DFT results

1. LuGaO3 (#194), +0.5% biaxial strain in the (0001) plane: PBEsol+D3(BJ) calculated E_g 2.32 eV
2. O3-type NaCoO2: HSEsol calculated E_g 3.97 eV